Task: estimate the GGA-PBE result for the lanthanum iron oxide LaFeO₄ (I4₁/amd).
Answer: theoretical density 4.68 g/cm^3, decomposition energy ΔEd (compound minus competing phases) -54 meV/atom and cohesion energy 5.73 eV/atom

Q: What does r²SCAN give for Ag₃TeI (R3)?
A: The theoretical density is 7.10 g/cm^3, the decomposition energy ΔEd (compound minus competing phases) is 20 meV/atom and the cohesion energy is 2.59 eV/atom.